Computed values

Calculations on trigonal phosphoric anhydride (P2O5) [#150] with r2SCAN yield a crystal density of 3.36 g/cc, an energy above the lowest-energy combination of other phases of 87 meV atom⁻¹ and a cohesive energy of 5.03 eV atom⁻¹. Measurements on P4O10 (H-form, R3c) find a density of 2.3 g/cm³. Measurements on P4O10 (phase not stated) find a cohesive energy of 6734.3 kJ/mol (298 K).
Calculations on tetragonal Ta3Ni11Te2 [#139] with r2SCAN yield a crystal density of 10.47 g/cc, an energy above the lowest-energy combination of other phases of 3 meV atom⁻¹, a cohesive energy of 5.28 eV atom⁻¹ and a DOS at EF of 0.41 per eV per atom.
Calculations on triclinic Y8AgIn7O24 (01-1) [#2] with r2SCAN yield a surface energy γ of 1.19 J m⁻².
With r2SCAN+rVV10, we obtain for monoclinic GdSb8(BF4)7F36 [#6] a volume of 12.9 A^3/atom.
With r2SCAN, we obtain for tetragonal TaV2Si [#131] a volume of 14.2 A^3/atom.
Calculations on orthorhombic BaVO3Cl [#62] with r2SCAN yield a magnetization M of 0.00 μB per atom.
Calculations on orthorhombic TmZrGa4 (103) [#44] with r2SCAN yield a r2SCAN molecular adsorption energy of N2 of -0.86 eV.
Calculations on cubic ZrNbRu2 [#225] with r2SCAN yield a volume of 16.5 A^3/atom.
With r2SCAN, we obtain for orthorhombic B4As3P (230) [#31] a surface energy γ of 1.39 J m⁻².
With HSE06, we obtain for triclinic Al7Ti7GeBO28 [#1] (no spin) a computed direct band gap of 5.31 eV and a crystal density of 3.46 g/cc.
Calculations on monoclinic Cu2MgSiSe3S [#8] with r2SCANh yield a computed direct band gap of 2.18 eV, a computed electronic band gap Eg with SOC included of 2.15 eV, a crystal density of 4.43 g/cc and an energy above the lowest-energy combination of other phases of 5 meV atom⁻¹.
Calculations on tetragonal Nb5Bi2 [#139] with r2SCAN yield a formation energy from the elements of -0.02 eV atom⁻¹.